Simulation summary

Within rVV10, C38H40Cl6N6O2S2 (space group P-1) (at 1 GPa) is found to have a directional harmonic mean hole mass ⟨1/mh*⟩⁻¹ of 0.871 m₀.
Within HSE06 hybrid DFT, scheelite-type LuVO4 (space group I41/a) (-0.8% biaxial strain in the (001) plane) is found to have an out-of-plane strain normal to (001) of 0.752 %.
Within WC, monoclinic ordered PbCuCrTe₀.₅S₂.₅ (space group Pm) is found to have a magnetic moment per atom of 0.5 Bohr magnetons per atom.
tetragonal MgMnZn (space group P4/nmm) was studied in DFT (PBEsol), where its DOS within ~0.2 eV of EF equals 0.583 states/eV per atom, its Hill-averaged shear modulus GH equals 48.02 GPa, its isotropic Young's modulus in the Voigt–Reuss–Hill (VRH) scheme equals 122.1 GPa, its elastic stiffness c11 equals 178.2 GPa, its elastic stiffness c12 equals 39.46 GPa and its elastic stiffness c13 equals 69.39 GPa.
tetragonal WZnGa₂ (space group I-4m2) was studied in r2SCAN meta-GGA, where its frequency of the lowest Γ-point optical mode (negative values denote imaginary frequencies) equals 78.34 cm⁻¹.
hexagonal TiSe₂ (space group P6₃mc) (biaxial ε∥ = -0.8%, (0001) plane) was studied in HSE06+D3(BJ), where its DOS within ~0.2 eV of EF equals 0.154 states/eV per atom.
Within r²SCAN+SOC, Mg4La4Zn3CdIn4 (space group P-43m) is found to have a V/N of 25 A^3/atom.
B5PAs3Sb (space group R3m) (-1% biaxial strain in the (0001) plane) was studied in DFT (PBEsol) (remark: doubtful: the gap is so narrow that the bands may be inverted), where its conduction-band effective mass equals 0.31 m₀.
orthorhombic C₈O₄Te₂ (space group Pca2₁) was studied in r²SCAN+D3(BJ), where its V/N equals 16 A^3/atom.
Pb3Ge5Se2Te6 (space group Cm) (-0.5% uniaxial strain along [100]) was studied in DFT (PBEsol), where its calculated energy gap equals 0.2 eV.
Within DFT (PBEsol), monoclinic FeHgO (space group C2/m) (moments aligned ferromagnetically) is found to have a cell parameter a of 8.786 Å, a length of lattice vector b of 3.603 Å, a c-axis length of 6.188 Å, a ρ of 9.476 g/cc, a mean nearest-neighbor separation of 2.112 Å and a conventional-cell β of 102.9 degrees.
MnB4 (space group Pnnm) (+2% biaxial strain in the (100) plane) was studied in r2SCAN meta-GGA, where its magnetic moment per atom equals 0.1 Bohr magnetons per atom.
Sc2In3YP6 (space group P3m1) was studied in MACE-MPA-0 (machine-learned potential), where its Hill-averaged shear modulus GH equals 34.84 GPa, its isotropic Young's modulus in the Voigt–Reuss–Hill (VRH) scheme equals 92.03 GPa, its elastic stiffness c11 equals 141.1 GPa, its elastic stiffness c12 equals 56.34 GPa, its elastic stiffness c13 equals 59.97 GPa and its elastic stiffness c33 equals 135.5 GPa.
monoclinic CaOF (space group C2/m) was studied in r2SCAN meta-GGA (remark: doubtful), where its directional harmonic mean hole mass ⟨1/mh*⟩⁻¹ equals 7.573 m₀.
rhombohedral ordered MgGa₀.₅Al₁.₅O₄ (space group R3m) (biaxial ε∥ = +2.4%, (10-10) plane) was studied in G0W0+BSE, where its n(589 nm) with excitonic effects equals 1.782.
Within HSE06 hybrid DFT, rhombohedral SrIn (space group R-3m) (starting from the R-3m structure) is found to have a V/N of 37 A^3/atom.